At the PET-OMat-S (machine-learned potential) level, Ru$_{2}$NiAl$_{2}$ (space group I4mm) shows a formation enthalpy of -0.42 eV atom⁻¹.
At the AM05 level, Rb$_{3}$K$_{2}$AgSb$_{2}$ (space group R$\bar{3}$m) (remark: doubtful: it includes the strain energy of another functional's geometry) shows a formation enthalpy of -0.44 eV atom⁻¹.
According to PET-OMat-S (machine-learned potential), Co$_{3}$Ni$_{2}$Cu$_{3}$ (space group R3m) has a formation enthalpy of 0.06 eV atom⁻¹.
At the TM level, CrFeSi (space group F$\bar{4}$3m) shows a formation enthalpy of -0.19 eV atom⁻¹.
According to TM, VCoNi$_{2}$Si$_{5}$ (space group Imm2) (remark: doubtful: it includes the strain energy of another functional's geometry) has a formation enthalpy of -0.48 eV atom⁻¹.
According to r²SCAN, FeCo5Ni2 (space group I4/mmm) has a formation enthalpy of -0.01 eV atom⁻¹.
At the GGA-PBEsol level, LaAg$_{4}$Sn (space group F$\bar{4}$3m) shows a formation enthalpy of -0.26 eV atom⁻¹.
At the HSE06 level, SrRuIrGa2 (space group I-4m2) (remark: doubtful: it includes the strain energy of another functional's geometry) shows a formation enthalpy of -0.44 eV atom⁻¹.
At the vdW-DF2 level, Cd$_{4}$HgSSe$_{4}$ (space group Imm2) (remark: doubtful: it includes the strain energy of another functional's geometry) shows a formation enthalpy of -0.46 eV atom⁻¹.
At the r²SCAN level, YNiAl$_{5}$ (space group P4/mmm) shows a formation enthalpy of -0.48 eV atom⁻¹.
According to r²SCAN, Ca$_{10}$N$_{4}$Se$_{3}$S (space group P1) has a formation enthalpy of -1.51 eV atom⁻¹.
At the LDA level, CrMn$_{2}$Al (space group P4/mmm) (remark: doubtful: it includes the strain energy of another functional's geometry) shows a formation enthalpy of 0.43 eV atom⁻¹.
According to r2SCAN+D3(BJ)-ATM, Ta2MoS5Se (space group Cm) has a formation enthalpy of -1.14 eV atom⁻¹.
At the r2SCAN+SOC level, ScAgGe (space group P$\bar{6}$m2) (remark: doubtful: it includes the strain energy of another functional's geometry) shows a formation enthalpy of -0.50 eV atom⁻¹.
At the PET-OMat-S (machine-learned potential) level, TaSiGe (space group P3$_{1}$12) shows a formation enthalpy of -0.32 eV atom⁻¹.
According to r²SCAN, Fe$_{13}$Ir$_{3}$ (space group P4/mmm) has a formation enthalpy of -0.13 eV atom⁻¹.
At the r2SCAN+D3(BJ) level, Mo3VSe5Te3 (space group Pm) shows a formation enthalpy of -0.57 eV atom⁻¹.
According to r²SCAN, Na$_{2}$MoCl$_{5}$F (space group Cm) has a formation enthalpy of -1.74 eV atom⁻¹.
At the r²SCAN level, WMoSiGe$_{3}$ (space group Cm) shows a formation enthalpy of -0.07 eV atom⁻¹.
According to r2SCAN+SOC, LaZrNbN$_{3}$ (space group P2$_{1}$/m) (remark: doubtful: it includes the strain energy of another functional's geometry) has a formation enthalpy of -1.62 eV atom⁻¹.
At the TM level, CaAgSb (space group Pnma) (remark: doubtful: it includes the strain energy of another functional's geometry) shows a formation enthalpy of -0.69 eV atom⁻¹.
According to r²SCAN, Ag2MnSiS4 (space group I-42m) has a formation enthalpy of -0.65 eV atom⁻¹.
According to HSE06, Zr$_{3}$SiO (space group Cmcm) has a formation enthalpy of -1.61 eV atom⁻¹.
According to GGA-PBEsol, CuCd$_{2}$InS$_{4}$ (space group I$\bar{4}$2m) has a formation enthalpy of -0.57 eV atom⁻¹.
At the r2SCAN+SOC level, Hf$_{4}$GePN$_{2}$ (space group P$\bar{6}$m2) (remark: doubtful: it includes the strain energy of another functional's geometry) shows a formation enthalpy of -1.36 eV atom⁻¹.
At the r²SCAN level, Pd4Au3Al (space group I4/mmm) shows a formation enthalpy of -0.38 eV atom⁻¹.
At the r²SCAN level, Zr3NiIrPdAl3 (space group P-6) shows a formation enthalpy of -0.86 eV atom⁻¹.
At the LDA level, CsK$_{3}$Hf$_{4}$Te$_{8}$ (space group R3m) (remark: doubtful: it includes the strain energy of another functional's geometry) shows a formation enthalpy of -0.89 eV atom⁻¹.
According to LDA, In$_{2}$PAs (space group Pmn2$_{1}$) (remark: doubtful: it includes the strain energy of another functional's geometry) has a formation enthalpy of -0.21 eV atom⁻¹.
According to GGA-PBEsol, AgGa$_{2}$AsSe$_{2}$ (space group I$\bar{4}$m2) has a formation enthalpy of -0.36 eV atom⁻¹.
According to TM, La2SbSe (space group R-3m) (remark: doubtful: it includes the strain energy of another functional's geometry) has a formation enthalpy of -1.69 eV atom⁻¹.
According to HSE06+D3(BJ), Mo$_{4}$Se$_{6}$TeS (space group P1) has a formation enthalpy of -0.60 eV atom⁻¹.